r²SCAN+rVV10 run on m-ZrO2 (010) slab in vacuum (P21/c, 6 cation layers), per face and per 27 Å² cell: 2 O exchanged, each for 2 F (remark: not checked against measurements) finished: spacing between cation layers 1 and 2 (counted from the surface, mean of both faces) = 2.636 Å, spacing between cation layers 2 and 3 (counted from the surface, mean of both faces) = 2.619 Å, spacing between cation layers 3 and 4 (counted from the surface, mean of both faces) = 2.618 Å
r²SCAN+rVV10 run on free-standing (100) slab of polar orthorhombic (Pca21) Hf0.5Zr0.5O2 with 2 cation layers, P ∥ c, alternating Hf/Zr planes, 2 H2O(ads)/26 Å² on each face (remark: not checked against measurements) finished: spacing between cation layers 1 and 2 (counted from the polarization's positive face) = 2.674 Å
r²SCAN+rVV10 run on unsupported (101) nanosheet comprising 3 cationic layers of t-HfO2 (P42/nmc), lattice allowed to relax in the film plane, areas evaluated as cut, nothing adsorbed, axes of the 3.6 × 3.6 × 5.2 Å cell (remark: not checked against measurements; the film left that phase as it relaxed, and what it became depends on the search) finished: spacing between cation layers 1 and 2 (counted from the surface, mean of both faces) = 3.021 Å
r²SCAN+rVV10 run on 6-cation-layer brookite TiO2(100) slab in vacuum, hkl in the 9.2 × 5.4 × 5.1 Å cell setting, 1 H2O/28 Å² adsorbed on each face (remark: not checked against measurements) finished: spacing between cation layers 1 and 2 (counted from the surface, mean of both faces) = 2.310 Å, spacing between cation layers 2 and 3 (counted from the surface, mean of both faces) = 2.218 Å, spacing between cation layers 3 and 4 (counted from the surface, mean of both faces) = 2.346 Å